Calculations on orthorhombic K<sub>4</sub>BiF in Cmcm with r²SCAN+rVV10 yield an effective mass of holes in the a direction of 0.44 m_0, a m<sub>h</sub>* (∥ c) of 6.0 m_0 and an effective mass of holes in the b direction of 6.1 m_0. Calculations on orthorhombic TiNbP in Pnma with r2SCAN yield a second-order elastic constant C<sub>44</sub> of 139 GPa, a second-order elastic constant C<sub>55</sub> of 93.2 GPa and a second-order elastic constant C<sub>66</sub> of 150 GPa. With r2SCAN, we obtain for tetragonal Sc<sub>2</sub>CuAl<sub>8</sub> in P4/mmm an orbital-resolved DOS at E<sub>F</sub> for Sc 3d (eV⁻¹ per Sc atom) of 0.59, an orbital-resolved DOS at E<sub>F</sub> for Cu 3d (eV⁻¹ per Cu atom) of 0.11 and an orbital-resolved DOS at E<sub>F</sub> for Al 3p (eV⁻¹ per Al atom) of 0.24. Calculations on La3Rh4As4 in Immm with r2SCAN yield a plasma frequency ω<sub>p</sub> of 2.24 eV, an rms electron group velocity at E<sub>F</sub> of 3.29 ×10⁵ m/s, a resistivity–mean free path product (ρλ) of 35.7 ×10⁻¹⁶ Ω m², a minimum plasma energy ħω_p of 2.16 eV, a maximum Drude plasma frequency of 2.37 eV and a ρ × λ (best axis) of 30.0 ×10⁻¹⁶ Ω m².